Calculated properties

We ran r2SCAN on the Va_Y (q = 0) defect in Bi3Y4 (space group I-43d) (28 atoms per supercell) and found that its mean outward shift of the defect site's first shell of neighbours is -0.030 Å and its largest shift of a host atom is 0.253 Å. When the Cu_Y (q = 0) defect in Cu4YMg (space group F-43m) (24 atoms per supercell) is calculated with r2SCAN, the mean outward shift of the defect site's first shell of neighbours is -0.098 Å and the largest shift of a host atom is 0.286 Å.